Computed values

With rev-vdW-DF2//r²SCAN+rVV10, we obtain for the etch step (*O)2SiCl2 + HCl(g) → (*O)SiCl3 + *OH (HCl breaking the Si-O back bond; once the site has reacted with 1 HCl) on α-cristobalite SiO2(101) with a surface Cl concentration of 4.9 × 10¹⁴ atoms/cm² (lateral cell size: 1.63 nm²) (remark: r2SCAN+rVV10 missed its lab check on barriers) a forward barrier from the adsorbed state of 1.47 eV, a TS energy relative to isolated reactants of 1.35 eV, an E_a,rev of 0.45 eV and an overall energy barrier (largest rise from any state to a later one) of 1.47 eV.

Calculations on the etch step (*Ge)3GeBr + HBr(g) → (*Ge)2GeBr2 + *GeH (HBr breaking the Ge-Ge back bond) on H-terminated Ge(111) (one H per surface Ge atom) (lateral cell size: 1.25 nm²) with rev-vdW-DF2//r²SCAN+rVV10 (remark: r2SCAN+rVV10 missed its lab check on barriers) yield a forward barrier from the adsorbed state of 1.78 eV, a TS energy relative to isolated reactants of 1.54 eV and an E_a,rev of 1.10 eV.

Calculations on the etch step (*N)SiF3 + HF(g) + HF(g) → *NH + HF(g) + SiF4(g) (HF breaking the last Si-N back bond, with a second HF as the proton's relay; once the site has reacted with 2 HF) on a-Si3N4 with 4.3 NH2/nm² and 4.3 NH/nm² (initial coordination shell of the reacting Si: 3 F at 1.57, 1.58 and 1.59 Å plus 1 N at 1.68 Å, scissile bond 1.68 Å, supercell area 1.16 nm²) with r²SCAN+rVV10 (remark: this method missed its lab check on barriers; a barrierless path may exist; a higher saddle may lie on the way; a proton is already shared or passed in the adsorbed state; its edge-sharing tetrahedra may be unusually reactive; one patch of a glass that a learned potential made; one site of one small amorphous model; the reference surface relaxed to a lower form; the saddle covers only a later part of the step; the surface is metastable, as it has a lower form) yield a forward barrier from the adsorbed state of 1.05 eV.

Calculations on the reaction SiF4(g) → SiF3* + F* (dissociative adsorption; SiF3 goes to the Si rest atom and F to the Si adatom) at an adatom and the nearest rest atom (bare Si and bare Si) on clean Si(111)-2×2 with adatoms (1.54 nm² cell) with r²SCAN+rVV10 (remark: this method missed its lab check on barriers) yield a forward barrier from the adsorbed state of 0.25 eV, a TS energy relative to isolated reactants of -0.03 eV, an E_a,rev of 1.71 eV and an overall energy barrier (largest rise from any state to a subsequent one) of 0.25 eV.